1. La2ZnVO6 (space group R-3), (11-20) surface, 8.4 Å film: DFT (r2SCAN) magnetic moment 0.10 μB/atom
2. monoclinic RbMgMnCl6 (space group C2, No. 5), (100) slab, film thickness 9.8 Å: hybrid DFT (HSE06) magnetic moment 0.44 μB/atom
3. cubic Cs2RuCl6 (space group Fm-3m, No. 225), (110) slab, film thickness 10.7 Å: DFT (PBEsol) magnetic moment 0.22 μB/atom
4. cubic FeRh2In (space group Fm-3m, No. 225), (110) slab, film thickness 8.7 Å: r2SCAN+rVV10 magnetic moment 1.11 μB/atom
5. monoclinic CoMnS3 (space group P2_1/m, No. 11), (100) slab, film thickness 17.0 Å: DFT (PBEsol) magnetic moment 0.48 μB/atom
6. tetragonal PrAu2Si2 (space group I4/mmm, No. 139), (100) slab, film thickness 4.2 Å: DFT (PBEsol) magnetic moment 0.45 μB/atom
7. trigonal MoRhCo2 (space group P3m1, No. 156), (11-20) slab, film thickness 5.3 Å: DFT-LDA magnetic moment 0.83 μB/atom
8. Tl2MnSnCl6 (space group R-3), (10-10) surface, 8.6 Å film: HISS (remark: not the ground state) magnetic moment 0.50 μB/atom